Relaxed structures from a DFT study of these cases:
- an In vacancy with added 2 H near the interface of amorphous HfO2 on amorphous In2O3
- an In vacancy near the interface of amorphous HfO2 on amorphous In2O3

They can include metastable forms and reference structures, such as a clean host or a free molecule. Learned potentials proposed many of the starting structures, and made any amorphous part.

A periodic cell (H2Hf40In51O158, charge +1, net moment 2 μB), relaxed in r2SCAN:
251
Lattice="11 0 0 0 11 0 0 0 26.2338" pbc="T T T"
O 10.91 9.506 0.019
Hf 5.388 5.486 0.166
Hf 7.748 8.205 0.246
O 9.534 7.207 0.305
O 5.846 9.502 0.254
O 10.957 4.585 0.411
O 1.109 0.861 0.539
In 9.828 0.232 0.619
O 3.798 6.536 0.61
O 7.733 0.888 0.736
In 1.719 5.753 0.737
O 2.727 3.72 0.976
O 2.809 9.709 1.122
In 0.776 2.905 1.347
In 5.746 0.382 1.386
In 4.364 8.363 1.462
O 3.804 1.314 1.588
O 8.681 9.435 1.702
O 9.928 1.992 1.85
O 6.591 7.504 1.878
In 10.67 8.425 1.945
In 7.962 2.876 1.984
O 5.579 4.717 1.985
O 1.428 7.354 2.177
In 2.149 0.191 2.443
O 6.122 2.092 2.616
In 4.226 3.135 2.656
O 1.033 4.845 2.866
O 8.299 4.742 2.95
O 0.207 10.273 3.103
O 5.627 10.221 3.245
O 1.382 2.008 3.256
In 7.42 9.068 3.348
In 6.58 5.939 3.365
O 4.223 7.588 3.438
In 10.156 5.407 3.582
O 9.858 7.517 3.726
In 2.378 6.531 3.824
In 10.319 1.442 3.874
O 8.286 1.998 4.057
O 3.527 4.552 4.146
In 6.378 0.963 4.533
O 2.682 10.625 4.505
O 4.374 2.019 4.62
In 1.602 3.651 4.61
O 10.453 3.481 4.736
O 7.05 7.513 4.692
In 4.234 9.123 4.888
O 7.882 10.374 4.939
In 0.809 9.676 5.073
O 6.459 4.922 5.281
O 2.242 8.123 5.344
In 8.341 3.587 5.478
O 1.334 5.629 5.554
O 10.699 0.538 5.698
O 9.223 5.55 5.658
In 8.95 7.592 5.701
In 4.807 3.73 5.783
In 3.219 0.924 6.128
O 6.754 2.365 6.199
O 5.078 10.721 6.216
O 1.848 2.616 6.422
O 10.353 8.964 6.481
O 4.649 7.971 6.681
In 8.964 10.623 6.666
In 6.126 6.425 6.792
In 10.808 4.995 6.946
In 2.698 6.767 7.008
O 4.3 5.271 7.201
O 7.529 7.969 7.319
O 4.24 2.394 7.424
O 9.659 3.206 7.436
In 0.324 1.659 7.502
O 1.877 10.938 7.605
In 6.03 1.402 7.862
In 5.659 9.405 7.974
O 1.606 5.038 8.127
O 7.397 10.789 8.112
O 10.201 6.525 8.234
O 10.117 0.216 8.382
In 2.946 3.58 8.515
O 7.313 5.328 8.452
In 0.431 9.331 8.533
O 1.747 7.737 8.559
In 8.434 7.19 9.049
O 4.704 0.131 9.068
In 8.677 3.616 9.32
O 1.453 2.2 9.356
O 5.504 7.898 9.412
O 6.622 2.604 9.504
In 2.648 0.388 9.628
O 9.641 8.975 9.63
In 0.795 6.098 9.709
In 5.975 4.729 9.913
In 8.703 10.972 9.995
O 10.357 4.519 10.115
O 4.081 4.049 10.165
H 6.014 8.094 10.215
O 1.421 9.944 10.419
H 3.967 7.391 10.463
O 9.272 1.984 10.651
In 5.447 1.31 10.859
O 6.75 10.629 10.905
O 3.218 7.063 11.007
O 7.944 7.51 11.007
In 0.305 2.901 11.109
O 7.684 4.523 11.29
O 3.488 1.224 11.39
O 0.436 7.168 11.436
O 1.595 4.686 11.537
O 5.647 5.819 11.667
In 9.736 8.372 11.728
In 2.004 8.583 11.867
In 3.603 5.173 11.996
O 9.044 10.336 12.033
O 6.749 1.317 12.475
In 8.256 2.865 12.487
O 0.845 1.573 12.759
In 7.266 6.667 12.757
O 10.194 3.714 12.913
In 0.032 5.572 12.858
O 4.467 3.544 13.135
In 7.15 10.273 13.144
In 2.903 2.202 13.172
O 6.06 8.505 13.206
O 0.308 9.085 13.281
O 9.379 6.969 13.367
O 3.251 8.933 13.479
In 10.348 10.932 13.507
O 9.209 1.616 14.012
O 3.878 5.999 14.056
O 1.624 3.826 14.215
O 7.162 3.47 14.253
O 3.617 0.886 14.596
Hf 0.092 2.626 14.617
O 6.454 6.121 14.601
O 8.848 9.416 14.609
O 0.683 6.339 14.694
Hf 4.656 7.969 14.669
Hf 5.365 4.27 14.824
In 2.242 10.272 14.75
O 6.869 0.296 15.095
Hf 10.412 7.99 15.111
O 0.538 0.502 15.171
Hf 2.379 5.466 15.48
Hf 7.921 2.145 15.647
O 9.662 3.604 15.675
O 1.214 8.718 15.708
O 3.58 3.83 15.919
O 6.281 8.443 15.866
O 3.882 9.645 16.045
Hf 4.908 0.543 16.189
O 9.148 6.475 16.224
O 5.886 2.519 16.294
O 3.396 7.095 16.28
Hf 7.128 6.789 16.531
Hf 8.059 9.993 16.465
O 9.146 0.747 16.567
O 0.878 2.434 16.611
O 5.728 5.26 16.741
O 10 9.21 16.863
Hf 9.38 4.694 17.308
Hf 0.118 0.728 17.39
O 1.738 5.031 17.353
Hf 2.334 8.456 17.363
O 8.055 3.161 17.51
O 6.263 10.682 17.473
O 3.64 1.101 17.607
Hf 2.569 3.09 17.636
O 7.815 8.303 17.817
O 1.511 10.332 17.864
Hf 6.256 3.901 18.041
O 0.696 7.447 18.145
O 7.656 5.555 18.292
O 4.401 3.367 18.551
O 10.615 4.42 18.791
Hf 9.937 8.562 18.821
O 8.5 10.324 18.797
O 1.502 1.616 18.942
O 10.087 1.512 19.021
Hf 6.58 9.622 19.121
O 3.189 8.97 19.204
Hf 2.924 0.086 19.362
Hf 1.219 5.791 19.372
O 5.833 7.783 19.42
O 2.129 3.845 19.617
O 3.168 6.21 19.596
O 9.081 7.133 19.913
O 4.967 10.678 19.89
Hf 0.242 2.881 20.12
O 6.117 4.429 20.108
Hf 7.143 6.359 20.256
O 10.51 9.844 20.254
Hf 8.951 0.545 20.404
Hf 4.082 3.607 20.511
O 7.206 1.745 20.567
Hf 4.036 7.605 20.559
O 0.529 7.369 20.682
O 3.661 1.642 20.786
O 7.194 10.184 21.044
O 0.301 4.869 21.187
O 1.946 10.677 21.205
O 9.586 2.437 21.321
O 8.435 5.083 21.313
Hf 5.628 0.719 21.518
O 5.495 6.612 21.609
Hf 7.459 3.426 21.818
Hf 0.857 9.045 21.752
Hf 9.903 6.488 21.852
O 1.091 2.411 21.98
O 3.205 4.68 21.957
O 7.82 7.55 21.994
O 5.378 2.8 22.141
O 2.794 7.966 22.105
O 9.333 0.071 22.354
O 10.022 8.481 22.66
O 4.271 10.853 22.71
Hf 2.491 1.01 22.799
Hf 8.055 9.515 22.879
Hf 1.321 4.399 23.018
O 6.499 4.713 23.233
Hf 10.247 1.72 23.262
O 0.554 6.375 23.284
O 6.791 0.261 23.489
O 8.233 2.705 23.482
Hf 6.614 6.721 23.462
Hf 4.452 4.346 23.567
O 6.202 8.754 23.681
O 0.832 0.521 23.798
O 2.987 2.78 23.793
O 1.175 8.96 23.85
O 9.069 6.268 23.921
O 10.764 3.589 24.006
Hf 2.658 7.261 24.079
O 4.677 6.331 24.176
O 2.539 5.196 24.445
Hf 5.058 10.262 24.528
Hf 10.478 7.841 24.714
O 3.164 0.394 24.838
O 8.612 9.025 24.813
O 3.553 8.876 24.94
O 9.371 1.06 24.996
Hf 7.444 1.726 25.077
In 9.403 4.685 25.28
O 4.956 3.8 25.47
O 5.497 1.098 25.556
O 6.881 6.57 25.585
O 1.282 7.317 25.638
Hf 1.807 10.073 25.553
In 3.515 2.208 25.86
O 7.872 3.531 26.128

A periodic cell (H2Hf40In51O158, charge +3), relaxed in r2SCAN:
251
Lattice="11 0 0 0 11 0 0 0 26.2338" pbc="T T T"
O 10.894 9.522 0.024
Hf 5.364 5.511 0.174
O 9.515 7.226 0.316
Hf 7.731 8.226 0.28
O 5.834 9.521 0.254
O 10.944 4.594 0.434
O 1.104 0.876 0.534
In 9.806 0.25 0.628
O 3.767 6.568 0.591
O 7.724 0.904 0.73
In 1.693 5.774 0.799
O 2.722 3.747 0.977
O 2.804 9.748 1.132
In 0.777 2.907 1.33
In 5.744 0.404 1.394
In 4.346 8.384 1.464
O 3.804 1.344 1.594
O 8.673 9.462 1.722
O 9.926 2.009 1.85
O 6.575 7.536 1.898
In 7.968 2.91 1.991
O 5.563 4.753 1.994
In 10.662 8.471 1.975
O 1.427 7.419 2.184
In 2.154 0.227 2.464
O 6.13 2.121 2.609
In 4.233 3.16 2.669
O 8.3 4.788 2.927
O 1.044 4.915 2.889
O 0.206 10.323 3.123
O 1.385 2.055 3.252
O 5.628 10.26 3.266
In 6.581 5.959 3.377
O 4.211 7.623 3.439
In 7.408 9.096 3.372
In 10.145 5.441 3.585
O 9.849 7.553 3.74
In 2.366 6.586 3.837
In 10.325 1.483 3.878
O 8.297 2.055 4.061
O 3.542 4.577 4.163
In 6.402 1.01 4.54
O 2.69 10.681 4.52
O 4.417 2.047 4.638
In 1.615 3.693 4.613
O 7.042 7.533 4.71
O 10.468 3.524 4.754
In 4.23 9.164 4.882
O 7.874 10.412 4.963
In 0.811 9.736 5.096
O 6.479 4.94 5.31
O 2.23 8.179 5.343
In 8.366 3.614 5.521
O 1.367 5.67 5.578
O 10.694 0.594 5.715
O 9.232 5.592 5.669
In 8.948 7.635 5.707
In 4.82 3.768 5.795
In 3.251 0.963 6.144
O 6.826 2.345 6.242
O 5.081 10.733 6.255
O 1.887 2.671 6.435
O 10.334 9.02 6.497
O 4.636 7.99 6.661
In 8.948 10.681 6.684
In 6.131 6.474 6.795
In 10.833 5.053 6.943
In 2.719 6.824 7.004
O 4.315 5.292 7.256
O 7.511 8.056 7.319
O 4.289 2.427 7.427
In 0.349 1.716 7.499
O 9.7 3.276 7.484
O 1.892 10.98 7.604
In 6.082 1.464 7.935
In 5.629 9.463 7.965
O 1.644 5.095 8.149
O 7.414 10.815 8.228
O 10.175 6.551 8.258
O 10.133 0.269 8.382
In 2.988 3.633 8.478
O 7.339 5.435 8.48
O 1.714 7.815 8.513
In 0.409 9.403 8.511
In 8.421 7.299 9.045
O 4.746 0.249 9.152
O 1.512 2.236 9.347
In 8.737 3.751 9.372
O 5.398 7.928 9.353
O 6.696 2.734 9.514
In 2.681 0.401 9.621
In 0.802 6.186 9.673
O 9.623 9.032 9.67
In 8.732 0.066 9.991
In 6.017 4.914 9.97
O 4.213 3.859 10.196
O 10.459 4.571 10.186
H 5.882 8.015 10.189
H 3.774 7.351 10.355
O 1.382 10.012 10.411
O 9.344 2.022 10.662
In 5.197 1.905 10.834
O 3.009 7.02 10.872
O 7.84 7.562 11.034
In 0.385 2.908 11.086
O 6.708 0.189 11.21
O 7.738 4.512 11.312
O 0.365 7.163 11.431
O 3.405 1.213 11.467
O 5.487 6.053 11.605
O 1.67 4.612 11.653
In 9.659 8.351 11.747
In 1.923 8.591 11.787
In 3.632 5.209 11.967
O 9.018 10.352 12.018
O 6.737 1.323 12.261
In 8.35 2.867 12.449
In 7.356 6.249 12.588
O 0.812 1.558 12.773
In 0.054 5.559 12.819
O 10.226 3.708 12.97
O 4.504 3.495 13.069
In 2.857 2.225 13.217
O 0.316 9.078 13.259
In 7.32 10.382 13.267
O 9.352 6.925 13.359
O 3.203 8.868 13.422
In 10.434 10.948 13.433
O 6.206 8.565 13.684
O 9.179 1.551 13.993
O 3.781 5.965 14.065
O 7.146 3.346 14.189
O 1.618 3.765 14.268
O 6.463 5.986 14.475
O 3.614 0.841 14.578
Hf 0.059 2.602 14.635
O 8.932 9.474 14.617
O 0.678 6.313 14.698
Hf 4.359 7.877 14.687
In 2.219 10.272 14.729
Hf 5.361 4.169 14.801
O 6.892 0.311 15.082
Hf 10.403 7.948 15.109
O 0.542 0.507 15.189
O 6.392 8.499 15.185
Hf 2.327 5.37 15.492
Hf 7.929 2.134 15.659
O 9.607 3.545 15.697
O 1.175 8.764 15.73
O 3.578 3.763 15.906
O 3.88 9.572 16.031
Hf 4.889 0.568 16.197
O 5.866 2.51 16.249
O 9.118 6.364 16.154
Hf 7.145 6.685 16.345
O 3.337 7.062 16.283
Hf 8.114 10.003 16.489
O 9.19 0.73 16.599
O 0.865 2.468 16.63
O 5.701 5.246 16.663
O 9.824 8.873 16.927
Hf 9.345 4.659 17.338
Hf 0.134 0.786 17.434
O 1.762 4.991 17.378
O 7.132 8.358 17.389
Hf 2.329 8.479 17.393
O 6.299 10.807 17.445
O 8.006 3.135 17.54
O 3.558 1.032 17.572
Hf 2.572 3.058 17.665
Hf 6.23 3.928 18.034
O 1.335 10.245 17.997
O 0.787 7.384 18.123
O 7.622 5.59 18.202
O 4.414 3.297 18.55
O 10.612 4.421 18.791
O 8.515 10.117 18.761
O 10.057 1.51 19.024
O 1.493 1.611 18.956
Hf 10.189 8.569 18.971
Hf 6.517 9.639 19.077
O 3.221 8.984 19.193
Hf 2.909 0.082 19.429
Hf 1.256 5.759 19.376
O 5.822 7.834 19.518
O 2.14 3.829 19.621
O 3.186 6.217 19.607
O 8.976 7.273 19.787
O 4.965 10.729 19.866
Hf 0.222 2.887 20.141
O 6.108 4.464 20.069
Hf 7.117 6.393 20.266
Hf 8.929 0.507 20.405
O 10.519 9.95 20.371
Hf 4.097 3.603 20.521
O 7.205 1.756 20.557
O 0.429 7.47 20.599
Hf 4.031 7.602 20.613
O 3.636 1.644 20.804
O 7.193 10.191 21.004
O 0.315 4.908 21.162
O 8.461 5.105 21.246
O 1.964 10.663 21.231
O 9.574 2.436 21.313
Hf 5.642 0.731 21.535
O 5.473 6.597 21.631
Hf 7.481 3.441 21.802
Hf 0.861 9.074 21.842
O 3.205 4.678 21.939
Hf 9.877 6.522 21.872
O 1.083 2.433 21.977
O 7.822 7.533 21.99
O 5.389 2.817 22.115
O 2.739 7.958 22.12
O 9.267 0.111 22.367
O 9.998 8.508 22.682
O 4.26 10.864 22.705
Hf 2.499 1.041 22.816
Hf 8.023 9.534 22.886
Hf 1.314 4.423 23.008
O 6.51 4.735 23.202
O 0.526 6.405 23.239
Hf 10.232 1.735 23.268
O 6.766 0.274 23.466
O 8.222 2.719 23.471
Hf 6.62 6.732 23.496
Hf 4.454 4.377 23.561
O 6.172 8.768 23.645
O 0.817 0.515 23.763
O 2.994 2.803 23.791
O 9.052 6.276 23.92
O 1.163 8.967 23.9
O 10.755 3.614 23.994
Hf 2.645 7.276 24.13
O 4.682 6.347 24.194
O 2.54 5.215 24.41
Hf 5.045 10.277 24.532
Hf 10.448 7.865 24.748
O 3.153 0.425 24.836
O 8.569 9.033 24.818
O 9.365 1.084 24.999
O 3.538 8.901 24.96
Hf 7.435 1.758 25.086
In 9.405 4.703 25.297
O 4.964 3.824 25.458
O 5.493 1.113 25.55
O 6.871 6.588 25.604
O 1.24 7.273 25.64
Hf 1.797 10.121 25.585
In 3.53 2.239 25.866
O 7.871 3.546 26.125

A periodic cell (H2Hf40In51O158, charge +3), relaxed in r2SCAN:
251
Lattice="11 0 0 0 11 0 0 0 26.2338" pbc="T T T"
O 10.881 9.513 0.018
Hf 5.376 5.497 0.177
O 5.833 9.503 0.24
O 9.511 7.209 0.298
Hf 7.723 8.215 0.273
O 10.948 4.576 0.405
O 1.08 0.867 0.535
In 9.802 0.24 0.644
O 3.774 6.545 0.581
O 7.717 0.893 0.74
In 1.696 5.748 0.763
O 2.709 3.729 0.976
O 2.788 9.736 1.128
In 0.755 2.904 1.344
In 5.734 0.384 1.4
In 4.336 8.371 1.444
O 3.792 1.331 1.602
O 8.656 9.427 1.725
O 9.902 1.996 1.882
O 6.564 7.488 1.877
In 7.941 2.874 2.007
O 5.569 4.694 1.977
In 10.654 8.434 1.96
O 1.417 7.372 2.158
In 2.126 0.211 2.462
O 6.122 2.069 2.66
In 4.232 3.132 2.692
O 8.32 4.779 2.829
O 1.014 4.861 2.882
O 0.176 10.292 3.103
O 1.35 2.029 3.249
O 5.602 10.207 3.223
In 6.606 5.893 3.341
O 4.185 7.596 3.408
In 7.376 9.059 3.367
In 10.125 5.387 3.605
O 9.867 7.51 3.734
In 2.357 6.54 3.809
In 10.304 1.485 3.912
O 8.273 2.045 4.132
O 3.543 4.557 4.158
O 2.632 10.671 4.52
In 6.365 0.952 4.601
In 1.629 3.658 4.602
O 4.375 2.025 4.674
O 7.042 7.458 4.689
O 10.465 3.517 4.823
In 4.169 9.146 4.821
O 7.874 10.355 4.963
In 0.766 9.707 5.076
O 6.463 4.837 5.264
O 2.197 8.155 5.309
In 8.324 3.543 5.63
O 1.357 5.647 5.56
O 10.689 0.586 5.737
O 9.168 5.561 5.669
In 8.969 7.622 5.675
In 4.8 3.689 5.86
O 5.072 10.682 6.101
In 3.231 0.927 6.172
O 6.738 2.28 6.336
O 1.885 2.642 6.4
O 10.312 9.015 6.507
In 6.138 6.425 6.645
O 4.622 7.926 6.596
In 8.957 10.686 6.694
In 10.829 4.973 6.885
In 2.665 6.812 6.974
O 4.288 5.282 7.205
O 7.457 8.041 7.273
In 0.377 1.736 7.535
O 9.649 3.275 7.531
O 4.226 2.373 7.578
O 1.891 0.029 7.658
In 5.653 9.381 7.8
In 6.014 1.373 8.088
O 10.223 6.521 8.145
O 1.624 5.08 8.163
O 7.436 10.752 8.213
O 10.139 0.301 8.421
O 7.298 5.505 8.489
O 1.693 7.84 8.496
In 3.087 3.754 8.607
In 0.487 9.513 8.568
In 8.54 7.342 8.916
O 4.726 10.895 8.937
O 1.545 2.322 9.355
In 8.558 3.811 9.375
O 5.348 7.902 9.388
O 6.828 2.585 9.517
In 2.866 0.516 9.63
In 0.748 6.203 9.648
O 9.645 9.033 9.662
In 8.672 0.151 9.988
In 5.986 5.896 10.035
O 4.402 4.436 10.152
H 3.572 7.458 10.207
H 5.517 8.344 10.234
O 10.258 4.67 10.273
O 1.515 10.141 10.441
O 9.353 2.069 10.706
O 2.903 7.09 10.811
O 7.867 7.275 10.908
In 0.342 2.97 11.023
In 5.483 2.816 11.132
O 3.688 1.704 11.194
O 6.688 0.233 11.301
O 0.317 7.207 11.408
O 7.284 4.413 11.458
O 1.643 4.684 11.557
In 9.565 8.318 11.703
In 1.872 8.65 11.796
O 5.389 6.487 11.921
In 3.581 5.383 11.981
O 9.03 10.335 11.98
O 6.718 1.423 12.248
In 8.389 2.905 12.478
O 0.87 1.587 12.708
In 7.322 6.232 12.73
In 0.034 5.598 12.778
O 4.562 3.627 13.033
O 10.245 3.741 12.978
In 2.922 2.243 13.079
In 7.331 10.462 13.25
O 9.28 6.936 13.344
O 0.296 9.074 13.259
O 3.221 8.876 13.398
In 10.461 10.967 13.375
O 6.262 8.649 13.774
O 9.207 1.564 13.977
O 3.64 6.013 14.031
O 1.669 3.782 14.207
O 7.193 3.462 14.253
O 3.655 0.881 14.489
Hf 0.124 2.609 14.605
O 6.269 6.107 14.575
Hf 4.418 7.837 14.612
O 8.958 9.521 14.602
O 0.618 6.312 14.689
In 2.26 10.289 14.713
Hf 5.36 4.175 14.89
O 6.914 0.362 15.073
O 0.571 0.517 15.137
Hf 10.403 7.999 15.098
O 6.459 8.569 15.265
Hf 2.286 5.396 15.477
Hf 7.964 2.152 15.661
O 9.671 3.539 15.7
O 1.189 8.774 15.711
O 3.578 3.797 15.9
O 3.901 9.603 15.993
O 9.061 6.371 16.132
Hf 4.896 0.558 16.167
O 5.885 2.519 16.255
O 3.381 7.076 16.256
Hf 7.116 6.709 16.428
Hf 8.111 10.011 16.471
O 9.21 0.731 16.587
O 0.917 2.466 16.593
O 5.716 5.21 16.737
O 9.824 8.873 16.916
Hf 9.364 4.674 17.316
Hf 0.153 0.803 17.417
O 1.764 5.008 17.375
Hf 2.354 8.485 17.364
O 6.301 10.814 17.426
O 3.565 1.046 17.535
O 8.047 3.139 17.534
O 7.166 8.376 17.452
Hf 2.59 3.074 17.665
O 1.348 10.26 17.972
Hf 6.271 3.895 18.087
O 0.804 7.405 18.11
O 7.641 5.585 18.237
O 4.43 3.29 18.556
O 10.622 4.436 18.776
O 8.525 10.145 18.757
O 1.508 1.63 18.939
O 10.078 1.518 19.014
Hf 10.197 8.583 18.967
Hf 6.527 9.664 19.079
O 3.236 8.998 19.167
Hf 2.917 0.094 19.415
Hf 1.263 5.777 19.37
O 5.83 7.858 19.529
O 2.148 3.845 19.616
O 3.193 6.232 19.601
O 8.986 7.291 19.794
O 4.968 10.753 19.857
Hf 0.227 2.901 20.136
O 6.111 4.468 20.094
Hf 7.122 6.409 20.275
Hf 8.937 0.523 20.398
O 10.526 9.965 20.366
O 7.203 1.775 20.539
Hf 4.095 3.61 20.526
O 0.438 7.485 20.587
Hf 4.034 7.62 20.606
O 3.633 1.654 20.803
O 7.195 10.209 21.003
O 0.317 4.918 21.152
O 8.465 5.114 21.246
O 1.972 10.669 21.212
O 9.576 2.445 21.306
Hf 5.643 0.742 21.537
O 5.468 6.607 21.625
Hf 7.481 3.451 21.803
Hf 0.864 9.086 21.838
O 3.202 4.686 21.941
Hf 9.882 6.53 21.866
O 1.085 2.442 21.968
O 7.819 7.541 21.989
O 5.387 2.818 22.119
O 2.742 7.975 22.111
O 9.264 0.119 22.362
O 9.998 8.516 22.674
O 4.258 10.871 22.701
Hf 2.497 1.047 22.81
Hf 8.022 9.541 22.884
Hf 1.309 4.426 23.006
O 6.506 4.74 23.197
O 0.539 6.416 23.224
Hf 10.226 1.74 23.27
O 6.761 0.276 23.466
O 8.212 2.709 23.468
Hf 6.609 6.739 23.489
Hf 4.449 4.377 23.563
O 6.163 8.773 23.632
O 0.811 0.516 23.745
O 2.989 2.804 23.789
O 9.063 6.277 23.909
O 1.162 8.972 23.893
O 10.739 3.625 23.977
Hf 2.641 7.277 24.118
O 4.673 6.349 24.181
O 2.531 5.214 24.415
Hf 5.038 10.277 24.53
Hf 10.446 7.864 24.74
O 3.143 0.425 24.835
O 8.56 9.026 24.81
O 9.365 1.084 25.007
O 3.533 8.899 24.958
Hf 7.433 1.753 25.091
In 9.387 4.709 25.303
O 4.958 3.819 25.453
O 5.489 1.105 25.559
O 6.874 6.574 25.585
O 1.238 7.274 25.629
Hf 1.787 10.117 25.584
In 3.523 2.235 25.872
O 7.858 3.534 26.124

A periodic cell (H2Hf40In51O158, charge +1), relaxed in r2SCAN:
251
Lattice="11 0 0 0 11 0 0 0 26.2338" pbc="T T T"
O 10.89 9.524 0.02
Hf 5.426 5.6 0.234
Hf 7.703 8.201 0.233
O 5.848 9.529 0.227
O 9.515 7.22 0.301
O 10.945 4.596 0.392
O 1.072 0.878 0.537
In 9.827 0.259 0.627
O 3.761 6.582 0.55
O 7.735 0.881 0.722
In 1.708 5.758 0.749
O 2.694 3.736 0.973
O 2.793 9.745 1.127
In 0.746 2.927 1.349
In 5.729 0.406 1.364
In 4.33 8.385 1.481
O 3.777 1.334 1.569
O 6.408 7.338 1.671
O 8.632 9.383 1.704
O 9.894 2.021 1.857
In 10.66 8.419 1.942
In 7.93 2.918 1.997
O 5.515 4.71 2.012
O 1.451 7.389 2.155
In 2.122 0.22 2.455
O 6.094 2.1 2.6
In 4.177 3.149 2.653
O 8.247 4.806 2.914
O 0.987 4.871 2.853
O 0.155 10.299 3.072
O 5.583 10.215 3.18
O 1.351 2.035 3.251
In 6.5 5.971 3.373
In 7.418 9.188 3.357
O 4.202 7.577 3.453
In 10.108 5.423 3.591
In 2.324 6.54 3.829
O 9.959 7.543 3.777
In 10.275 1.482 3.881
O 8.237 2.054 4.061
O 3.465 4.57 4.144
In 6.31 1.006 4.531
O 7.094 7.577 4.545
O 2.624 10.629 4.497
O 4.319 2.038 4.599
In 1.544 3.68 4.618
O 10.405 3.501 4.727
In 4.171 9.108 4.898
O 7.832 10.476 4.935
In 0.74 9.672 5.045
O 6.379 4.997 5.308
O 2.195 8.136 5.335
In 8.288 3.607 5.507
O 1.241 5.656 5.546
O 9.157 5.552 5.634
O 10.679 0.57 5.692
In 8.912 7.592 5.704
In 4.741 3.753 5.77
In 3.17 0.942 6.118
O 5.03 10.713 6.132
O 6.667 2.425 6.184
O 1.806 2.646 6.414
O 10.29 9.002 6.468
O 4.589 7.962 6.726
In 8.947 10.684 6.652
In 6.026 6.375 6.922
In 10.716 5.022 6.965
In 2.595 6.79 7.011
O 4.161 5.264 7.192
O 7.456 7.968 7.209
O 4.187 2.412 7.417
O 9.587 3.217 7.441
In 0.305 1.697 7.527
O 1.863 10.981 7.599
In 6.008 1.516 7.907
In 5.687 9.474 7.859
O 1.52 5.089 8.127
O 7.383 10.888 8.063
O 9.967 6.51 8.246
O 10.097 0.238 8.389
In 2.929 3.672 8.509
O 7.152 5.362 8.549
O 1.578 7.772 8.511
In 0.35 9.412 8.549
O 4.728 0.138 9.026
In 8.19 7.308 9.097
O 1.474 2.231 9.355
In 8.661 3.648 9.383
O 5.944 8.13 9.418
In 2.68 0.437 9.597
O 6.646 2.582 9.58
In 0.602 6.173 9.649
O 9.555 8.981 9.656
In 8.643 10.955 10.003
O 10.41 4.474 10.072
O 4.029 4.07 10.181
In 5.974 4.681 10.154
H 6.142 8.664 10.216
O 1.401 10.02 10.39
H 4.028 7.415 10.624
O 9.297 1.959 10.666
In 5.574 1.082 10.9
O 3.142 7.133 10.911
O 6.773 10.357 10.968
In 0.327 2.906 11.108
O 8.008 7.386 11.142
O 7.763 4.458 11.337
O 3.572 1.151 11.382
O 0.392 7.177 11.44
O 1.586 4.672 11.622
O 5.514 5.994 11.701
In 9.683 8.367 11.795
In 1.957 8.613 11.787
In 3.569 5.256 11.958
O 9.153 10.39 12.043
In 8.293 2.819 12.494
O 6.663 1.524 12.594
In 7.373 6.186 12.662
O 0.912 1.583 12.774
In 0.069 5.575 12.885
O 10.226 3.707 12.958
In 2.98 2.198 13.094
In 7.271 10.563 13.087
O 4.456 3.623 13.174
O 0.411 9.091 13.291
O 9.396 6.928 13.445
O 3.296 8.91 13.401
In 10.457 10.943 13.512
O 6.26 8.744 13.813
O 9.25 1.599 14.042
O 3.654 6.083 14.013
O 1.66 3.833 14.261
O 7.294 3.642 14.36
O 6.264 6.199 14.519
O 3.668 0.868 14.55
Hf 0.147 2.63 14.621
Hf 4.46 7.863 14.644
O 9.037 9.508 14.633
In 2.281 10.278 14.69
Hf 5.389 4.206 14.841
O 0.674 6.325 14.773
O 6.98 0.351 15.111
Hf 10.438 7.983 15.138
O 0.614 0.528 15.203
O 6.505 8.616 15.283
Hf 2.354 5.414 15.492
Hf 7.984 2.172 15.653
O 9.73 3.565 15.744
O 1.233 8.793 15.745
O 3.615 3.821 15.953
O 3.923 9.609 16.031
Hf 4.945 0.576 16.166
O 5.902 2.532 16.244
O 9.102 6.392 16.169
O 3.444 7.084 16.302
Hf 7.149 6.744 16.38
Hf 8.139 10.029 16.447
O 9.239 0.748 16.622
O 0.955 2.478 16.629
O 5.751 5.262 16.71
O 9.868 8.896 16.954
Hf 9.385 4.69 17.332
Hf 0.186 0.81 17.421
O 1.804 5.028 17.404
Hf 2.413 8.512 17.359
O 8.059 3.159 17.545
O 7.218 8.382 17.462
O 6.325 10.82 17.453
O 3.614 1.054 17.564
Hf 2.628 3.094 17.664
Hf 6.28 3.93 18.049
O 1.375 10.27 18.018
O 0.854 7.423 18.124
O 7.653 5.611 18.24
O 4.466 3.302 18.58
O 10.651 4.451 18.794
O 8.56 10.158 18.791
O 10.108 1.54 19.03
O 1.541 1.64 18.967
Hf 10.253 8.605 18.968
Hf 6.57 9.677 19.077
O 3.273 9.013 19.189
Hf 2.953 0.116 19.409
Hf 1.304 5.79 19.359
O 5.865 7.874 19.535
O 2.182 3.859 19.637
O 3.238 6.231 19.626
O 9.056 7.283 19.8
O 5.003 10.767 19.873
Hf 0.264 2.917 20.133
O 6.155 4.478 20.088
Hf 7.167 6.416 20.234
Hf 8.973 0.537 20.4
O 10.564 9.986 20.384
Hf 4.133 3.641 20.539
O 7.243 1.789 20.56
O 0.491 7.511 20.596
Hf 4.067 7.639 20.606
O 3.671 1.679 20.817
O 7.22 10.232 21.019
O 0.345 4.942 21.161
O 2.011 10.692 21.231
O 9.612 2.471 21.317
O 8.489 5.139 21.258
Hf 5.672 0.765 21.531
O 5.505 6.6 21.602
Hf 7.507 3.473 21.802
Hf 9.922 6.554 21.845
Hf 0.902 9.108 21.839
O 1.119 2.465 21.981
O 3.236 4.707 21.968
O 7.85 7.575 21.971
O 5.423 2.838 22.129
O 2.79 8.004 22.124
O 9.296 0.141 22.371
O 10.029 8.537 22.674
O 4.294 10.902 22.711
Hf 2.53 1.069 22.809
Hf 8.052 9.56 22.875
Hf 1.345 4.456 23.004
O 6.529 4.754 23.207
O 0.603 6.452 23.212
Hf 10.264 1.767 23.262
Hf 6.614 6.762 23.435
O 6.802 0.296 23.486
O 8.25 2.749 23.479
Hf 4.485 4.406 23.598
O 6.182 8.798 23.623
O 0.844 0.541 23.755
O 3.035 2.824 23.799
O 9.136 6.292 23.887
O 1.179 8.996 23.899
O 10.779 3.646 23.979
Hf 2.659 7.293 24.121
O 4.682 6.397 24.152
O 2.547 5.231 24.441
Hf 5.058 10.295 24.53
Hf 10.463 7.875 24.731
O 3.164 0.447 24.844
O 8.574 9.029 24.804
O 9.399 1.104 24.998
O 3.545 8.929 24.951
Hf 7.465 1.757 25.079
In 9.394 4.716 25.273
O 5.505 1.152 25.542
O 4.973 3.904 25.507
O 6.939 6.557 25.494
O 1.242 7.295 25.634
Hf 1.802 10.14 25.574
In 3.554 2.276 25.859
O 7.881 3.544 26.129
